r²SCAN+rVV10 predicts that SrTeO3·H2O (P21/c) has an exfoliation energy per unit area of 26.3 meV/Å^2, an energy cost per atom of exfoliating a layer of 49 meV/atom, an exfoliation energy E_exf with the layer frozen at its bulk geometry of 40.9 meV/Å^2 and a single-layer ionization energy (IE) of 6.48 eV. r²SCAN+rVV10 predicts that BiGaTe (Pm) has an exfoliation energy per unit area of 17.2 meV/Å^2, an energy cost per atom of exfoliating a layer of 82 meV/atom, a ΔV_vac across the monolayer of 0.56 eV, a vertical distance between the top and bottom atoms of a layer of 4.17 Å and a layer-to-layer distance in the crystal of 7.31 Å. r²SCAN+rVV10 predicts that triclinic TlAuBr6 (P-1, #2) has an exfoliation energy per unit area of 13.4 meV/Å^2, an energy cost per atom of exfoliating a layer of 72 meV/atom and a single-layer ionization energy (IE) of 7.15 eV. r²SCAN+rVV10 predicts that orthorhombic C8H5KO4 (Pca2_1, #29) has an exfoliation energy per unit area of 15.0 meV/Å^2, an energy cost per atom of exfoliating a layer of 13 meV/atom, a single-layer ionization energy (IE) of 5.65 eV and a monolayer electron affinity χ of 1.81 eV. r²SCAN+rVV10 gives rhombohedral SrCaPdZn (R3m, #160) an exfoliation energy per unit area of 46.1 meV/Å^2, an energy cost per atom of exfoliating a layer of 189 meV/atom, an exfoliation energy relative to a lower-energy bulk stacking of 46.4 meV/Å^2, a N(EF) of the monolayer of 0.57 per eV per atom and a ΔV_vac across the monolayer of 0.15 eV. r²SCAN+U+rVV10 predicts that monoclinic CrI2Cl (C2/m, #12) has an exfoliation energy per unit area of 11.8 meV/Å^2, an energy cost per atom of exfoliating a layer of 56 meV/atom and an exfoliation energy relative to a lower-energy bulk stacking of 12.8 meV/Å^2. r²SCAN+rVV10 gives rhombohedral Bi3P (R3m, #160) an exfoliation energy per unit area of 35.7 meV/Å^2, an energy cost per atom of exfoliating a layer of 142 meV/atom, a ΔV_vac across the monolayer of 0.41 eV, a vertical distance between the top and bottom atoms of a layer of 5.31 Å and a lattice strain on going from bulk to free-standing monolayer of -3.0 %. r²SCAN+rVV10 gives GaAlSeS (P3m1) an exfoliation energy per unit area of 14.9 meV/Å^2, an energy cost per atom of exfoliating a layer of 44 meV/atom, an exfoliation energy relative to a lower-energy bulk stacking of 15.8 meV/Å^2 and a ΔV_vac across the monolayer of 0.64 eV. r²SCAN+U+rVV10 gives NiHfCl6 (P-31c) an exfoliation energy per unit area of 12.2 meV/Å^2, an energy cost per atom of exfoliating a layer of 50 meV/atom and a single-layer ionization energy (IE) of 8.09 eV. r²SCAN+rVV10 predicts that monoclinic RhTeI (C2/m, #12) has an exfoliation energy per unit area of 17.7 meV/Å^2, an energy cost per atom of exfoliating a layer of 80 meV/atom and a single-layer ionization energy (IE) of 5.39 eV. r²SCAN+rVV10 predicts that trigonal Mg2Ga2SeS4 (P-3m1, #164) has an exfoliation energy per unit area of 16.0 meV/Å^2, an energy cost per atom of exfoliating a layer of 22 meV/atom, a single-layer ionization energy (IE) of 5.08 eV, a monolayer electron affinity χ of 4.06 eV and a vertical distance between the top and bottom atoms of a layer of 12.20 Å. r²SCAN+rVV10 gives trigonal palladium dioxide (PdO2) (P-3m1, #164) an exfoliation energy per unit area of 26.6 meV/Å^2, an energy cost per atom of exfoliating a layer of 71 meV/atom, a single-layer ionization energy (IE) of 7.93 eV and a monolayer electron affinity χ of 6.15 eV. r²SCAN+rVV10 predicts that trigonal GdHBrCl (P-3m1, #164) has an exfoliation energy per unit area of 13.4 meV/Å^2, an energy cost per atom of exfoliating a layer of 42 meV/atom, a ΔV_vac across the monolayer of 0.04 eV and a vertical distance between the top and bottom atoms of a layer of 3.68 Å. r²SCAN+rVV10 predicts that Ba4Pt (Cmce) has an exfoliation energy per unit area of 42.7 meV/Å^2, an energy cost per atom of exfoliating a layer of 284 meV/atom, a N(EF) of the monolayer of 0.82 per eV per atom, a work function W of the 2D sheet of 2.46 eV and a net magnetisation M of the isolated layer of 0.36 μB per formula unit. r²SCAN+rVV10 predicts that NbWS4 (Pm) has an exfoliation energy per unit area of 24.8 meV/Å^2, an energy cost per atom of exfoliating a layer of 76 meV/atom, a N(EF) of the monolayer of 0.37 per eV per atom, a work function W of the 2D sheet of 6.09 eV and a vertical distance between the top and bottom atoms of a layer of 3.13 Å. r²SCAN+rVV10 predicts that monoclinic In3TeCl7 (Cm, #8) has an exfoliation energy per unit area of 10.1 meV/Å^2, an energy cost per atom of exfoliating a layer of 46 meV/atom, an exfoliation energy relative to a lower-energy bulk stacking of 10.3 meV/Å^2 and a ΔV_vac across the monolayer of 0.34 eV. r²SCAN+rVV10 predicts that monoclinic TaWS4 (Pm, #6) has an exfoliation energy per unit area of 24.4 meV/Å^2, an energy cost per atom of exfoliating a layer of 75 meV/atom, a N(EF) of the monolayer of 0.34 per eV per atom, a work function W of the 2D sheet of 6.02 eV and a vertical distance between the top and bottom atoms of a layer of 3.12 Å. r²SCAN+rVV10 predicts that rhombohedral cadmium bromide (CdBr2) (R-3m, #166) has an exfoliation energy per unit area of 12.4 meV/Å^2, an energy cost per atom of exfoliating a layer of 57 meV/atom, a single-layer ionization energy (IE) of 7.59 eV, a monolayer electron affinity χ of 3.61 eV and a vertical distance between the top and bottom atoms of a layer of 3.14 Å. r²SCAN+rVV10 predicts that monoclinic C6H8CdClO3P (C2/c, #15) has an exfoliation energy per unit area of 21.4 meV/Å^2, an energy cost per atom of exfoliating a layer of 21 meV/atom, a single-layer ionization energy (IE) of 6.16 eV and a monolayer electron affinity χ of 1.58 eV. r²SCAN+rVV10 gives Pt3RhTe8 (C2/m) an exfoliation energy per unit area of 35.7 meV/Å^2, an energy cost per atom of exfoliating a layer of 167 meV/atom, an exfoliation energy relative to a lower-energy bulk stacking of 36.0 meV/Å^2, a N(EF) of the monolayer of 0.24 per eV per atom and a work function W of the 2D sheet of 5.05 eV. r²SCAN+rVV10 predicts that orthorhombic SrCa2Cu2 (Cmc2_1, #36) has an exfoliation energy per unit area of 61.9 meV/Å^2, an energy cost per atom of exfoliating a layer of 162 meV/atom, a N(EF) of the monolayer of 0.48 per eV per atom, a work function W of the 2D sheet of 3.02 eV and a vertical distance between the top and bottom atoms of a layer of 8.54 Å. r²SCAN+rVV10 gives monoclinic YNpBr6 (C2, #5) an exfoliation energy per unit area of 9.8 meV/Å^2, an energy cost per atom of exfoliating a layer of 56 meV/atom and a single-layer ionization energy (IE) of 5.79 eV. r²SCAN+rVV10 gives monoclinic NbVSe4 (P2/m, #10) an exfoliation energy per unit area of 21.5 meV/Å^2, an energy cost per atom of exfoliating a layer of 74 meV/atom, an exfoliation energy relative to a lower-energy bulk stacking of 23.4 meV/Å^2, a N(EF) of the monolayer of 0.25 per eV per atom and a valence–conduction band overlap in the monolayer of 0.21 eV. r²SCAN+rVV10 predicts that orthorhombic Y2FeC (Immm, #71) has an exfoliation energy per unit area of 112.7 meV/Å^2, an energy cost per atom of exfoliating a layer of 371 meV/atom, a N(EF) of the monolayer of 0.71 per eV per atom, a work function W of the 2D sheet of 3.57 eV and a vertical distance between the top and bottom atoms of a layer of 3.31 Å.